{"compound": "Cs2Hg5Br2Cl10", "space_group": "No. 12", "method": "r²SCAN+rVV10", "mean atomic volume [A^3/atom]": 29.9}
{"compound": "C2N3Cl3", "space_group": "No. 36", "method": "r²SCAN+D4", "calculated bandgap energy [eV]": 3.87}
{"compound": "WNi2Os", "space_group": "No. 59", "method": "DFT (r2SCAN)", "mean atomic volume [A^3/atom]": 12.6}
{"compound": "lithium barium phosphate", "space_group": "No. 159", "method": "DFT (r2SCAN)", "calculated minimum direct band gap [eV]": 5.24}